DFT results

Calculations on the reaction MoO2F2* → MoO2F* + F* on Mo(110) precovered with 3.6 C2H5 per nm² (1.12 nm² cell) with harmonic transition-state theory on RPBE//rev-vdW-DF2 (remark: may be too fast, as any rise to the separated fragments isn't counted) yield a log10 of the forward rate constant in s⁻¹ (200 °C) of 7.5, a log10 of the forward rate constant in s⁻¹ (300 °C) of 8.5, a log10 of the forward rate constant in s⁻¹ (400 °C) of 9.2 and a log10 of the reaction probability per collision from the gas (300 °C, if the layer doesn't block it) of 0.0.
Calculations on the reaction Ti(C6H6)2* → Ti(cyclo[CCHCHCHCHCH])(C6H6)* + H* on Si/Ti-terminated C54-TiSi2(131) (axes a < b < c) with harmonic transition-state theory on RPBE//rev-vdW-DF2 (remark: the barrier may be too low, as DFT didn't follow the whole path) yield a log10 of the forward rate constant in s⁻¹ (200 °C) of 1.1, a log10 of the forward rate constant in s⁻¹ (300 °C) of 2.9, a log10 of the forward rate constant in s⁻¹ (400 °C) of 4.1, a log10 of the backward rate constant in s⁻¹ (300 °C, per site at unit coverages) of -5.6 and a log10 of the reaction probability per collision from the gas (300 °C) of -12.6.